Computed values

## α-cristobalite SiO$_{2}$(101) with a single-silanol density of 4.9 nm⁻², band of the O-H stretch of weakly hydrogen-bonded OH bonded to Hf and Si (one mode per cell) at the reacting site after the step O-HfI3* + H2S → O-HfI2(SH)* + HI (earlier: HfI4 binds at O-H and loses I as HI), lateral cell size 1.6 nm²
PBEsol results
remark: such values missed their lab check in r2SCAN+rVV10; the product may have lower forms
harmonic wavenumber: 3333 cm-1